{"formula": "MgRuO2(OH)2", "sg": "P63/m, #176", "xc": "r2SCAN", "net magnetic moment μ [Bohr magnetons per atom]": 0.00}
{"formula": "MgZn3As3", "sg": "Imm2, #44", "xc": "r2SCAN", "E_f [eV per atom]": -0.29}
{"formula": "Mn3GaGe4", "sg": "P-4n2, #118", "xc": "r2SCAN", "remark": "the magnetic order is undecided", "net magnetic moment μ [Bohr magnetons per atom]": 0.03}
{"formula": "Ni8OSe15", "sg": "Cm", "xc": "r2SCAN", "volume [Å3/atom]": 18.2}
{"formula": "La2AlRhO6", "sg": "P21/m, #11", "xc": "r2SCAN", "net magnetic moment μ [Bohr magnetons per atom]": 0.00}
{"formula": "Sc3Ta2InB8Sb", "sg": "P3m1", "xc": "r2SCAN", "E_f [eV per atom]": -0.79}
{"formula": "MgSnF6", "sg": "P-31c", "xc": "r2SCAN+rVV10", "DOS effective mass of electrons mde [m0]": 0.63, "hole DOS mass [m0]": 24.34, "smallest vertical gap to the next band up among states near the conduction band edge [eV]": 1.09, "m*e along the lightest axis [m0]": 0.62, "electron effective mass in the heaviest direction [m0]": 0.65, "energy separation between the CBM and the opposite-spin conduction band edge [eV]": 0.00}
{"formula": "Mg3W2O10", "sg": "C2/c, #15", "xc": "r2SCAN+U", "net magnetic moment μ [Bohr magnetons per atom]": 0.00}